Computed values

Task: estimate the r2SCAN result for a neutral carbon vacancy defect in Ti3ZnCN [P-3m1] (periodic cell with 48 atoms).
Answer: density of states N(E) averaged over approximately EF ± 0.4 eV 0.479 states/eV per atom

Q: What does HSE06 give for the (0 1 0) facet of In5P4Sb [Imm2] (10.6-Å-thick slab)?
A: The calculated band gap is 1.09 eV.

Q: What does SevenNet-l3i5 (machine-learned potential) give for Zr4CuSe4S4 [F-43m] (remark: without LO-TO splitting)?
A: The highest Γ-point phonon frequency is 338 cm-1.

Task: estimate the HSE06 result for the (100) surface of TaPd2 [Immm] (5.7 Å film).
Answer: calculated band gap 0.00 eV

Q: What does GAM give for a neutral bismuth vacancy defect in TiBiSe2 (titanium bismuth selenide) [P-6m2] (relative to the pure elements, supercell of 36 atoms) (remark: doubtful: it includes the strain energy of another functional's geometry)?
A: The defect formation enthalpy ΔHf is -0.06 eV.

Q: What does PBEsol give for the Zr-V-Ag-Ga compound ZrVAg2Ga4 [P4mm]?
A: The density of states N(E) averaged over approximately EF ± 0.4 eV is 0.646 states/eV per atom, the degree of spin polarisation around EF is 8.69 % and the largest on-site spin moment is 0.805 μ_B.

Task: estimate the mTASK result for gold at the aluminum position in ZnAl2O4 spinel (1 out of 16).
Answer: net spin magnetisation per cell 2 μ_B and largest on-site spin moment 0.882 μ_B

Q: What does HISS give for the (1 0 1) facet of α-TeO2 (12.2-Å-thick slab) (remark: doubtful: it includes the strain energy of another functional's geometry)?
A: The E_surf is 0.31 J/m².

Q: What does HISS give for the (11-20) facet of CaSn2Te3 (calcium tin telluride) [P-3m1] (8.9-Å-thick slab)?
A: The calculated lowest direct bandgap is 1.946 eV.

Q: What does HSE12 give for the (10-10) surface of Pt3GeBi5 [P31m] (22.7 Å film) (remark: doubtful: it includes the strain energy of another functional's geometry)?
A: The E_surf is 0.65 J/m².

Task: estimate the SCAN+rVV10 result for a neutral copper vacancy defect (site 1 of 2) in Au-Cu-In compound AuCu6In [P-6m2] (periodic cell with 24 atoms).
Answer: density of states N(E) averaged over approximately EF ± 0.4 eV 0.284 states/eV per atom

Q: What does r2SCAN give for bismuth at the calcium position in Sr3CaF8 (strontium calcium fluoride) [I4/mmm] (1 out of 4)?
A: The ΔE_sub is 8.15 eV.

Q: What does BLYP give for neutral interstitial nitrogen in Zr8N7 (zirconium nitride) [C2/m] (30-atom supercell, Zr-rich conditions) (remark: doubtful: it includes the strain energy of another functional's geometry)?
A: The defect formation enthalpy ΔHf is 0.48 eV.

Q: What does PBEsol+DMFT give for the (11-20) facet of SrNiTeO6 [P312] (7.5-Å-thick slab)?
A: The largest persistent d-electron local moment in the paramagnet is 0.035 μ_B and the largest unscreened (instantaneous) d-shell local moment is 1.194 μ_B.

Task: estimate the r²SCAN+D3(BJ)+SOC result for the (1 0 0) facet of LaAg2Si2 (lanthanum silver silicide) [I4/mmm] (4.3-Å-thick slab).
Answer: WF 3.70 eV

Task: estimate the sX-LDA result for LiMgCl2Br [P2_1/m].
Answer: calculated band gap 5.52 eV

Task: estimate the PBEsol result for a neutral N vacancy (site 2 of 2) in Sc2N [R-3m] (24-atom cell, N-rich).
Answer: defect formation enthalpy ΔHf 4.63 eV

Q: What does GAM give for HfNbNiSi2 [C2/m]?
A: The density of states N(E) averaged over approximately EF ± 0.4 eV is 0.489 states/eV per atom.

Task: estimate the MS1 result for the (0001) facet of Pd [R-3m] (4.5-Å-thick slab).
Answer: WF 5.07 eV
In the lab, Pd (fcc, Fm-3m) shows a work function of 5.12 eV.

Q: What does MS1 give for the (11-20) facet of CdZn4S2Te3 [R3m] (8.3-Å-thick slab)?
A: The electron affinity (EA) is 3.57 eV.

Q: What does PBEsol give for tin at the indium position in Hf-Pd-In compound Hf6PdIn2 [P-62m] (1 out of 6)?
A: The ΔE_sub is -0.82 eV.

Q: What does PBEsol give for Zn2AlGa3Se4S4 [P222]?
A: The incompressibility is 52 GPa.

Task: estimate the r²SCAN+D3(BJ)-ATM result for Zn2NI [Pnma].
Answer: atomic volume 19.5 Å3/atom

Task: estimate the r2SCAN result for LiBa2RuO6 (lithium barium ruthenium oxide) [Fm-3m].
Answer: atomic volume 13.1 Å3/atom

Task: estimate the PBEsol result for the (110) surface of fergusonite LaNbO4 [C2/c] (14.6 Å film).
Answer: E_surf 0.98 J/m²

Task: estimate the WC result for the (0001) surface of CuZnAs [P-3m1] (21.6 Å film).
Answer: WF 5.13 eV

Task: estimate the HSE06 result for a (11-20) surface slab of AgInSe2 (silver indium selenide) (approximately 9 Å thick, indexed in the ordered unit cell, with Te on the outermost Se sites).
Answer: calculated lowest direct bandgap 1.452 eV

Task: estimate the PBEsol result for the (1 0 0) facet of Cs-K-Au compound CsK2Au2 [Cmc2_1] (10.3-Å-thick slab).
Answer: density of states N(E) averaged over approximately EF ± 0.2 eV 0.494 states/eV per atom

Task: estimate the BEEF-vdW result for the (11-20) surface of Ca3Zn2Ga [P-3m1] (7.7 Å film).
Answer: density of states N(E) averaged over approximately EF ± 0.2 eV 0.818 states/eV per atom

Task: estimate the PBEsol result for thallium at the aluminum position in Zr-Ag-Al compound Zr2AgAl [P4/mmm] (1 out of 8).
Answer: density of states N(E) averaged over approximately EF ± 0.4 eV 0.748 states/eV per atom

Task: estimate the r2SCAN result for lithium at the palladium position in Ba-Pd-Cu compound Ba8Pd3Cu [R-3m] (1 out of 6).
Answer: lattice parameter a 9.380 Å, c lattice constant 22.61 Å, average nearest-neighbor distance at the 6-coordinate dopant site 3.430 Å and volume change per atom 1.990 %

Task: estimate the r2SCAN result for gallium at the platinum position (next to 4 Au and 8 Pt) in Cr-Pt-Au compound CrPt6Au [P4/mmm] (1 out of 24).
Answer: density of states N(E) averaged over approximately EF ± 0.4 eV 0.963 states/eV per atom, degree of spin polarisation around EF 27.65 % and largest on-site spin moment 2.938 μ_B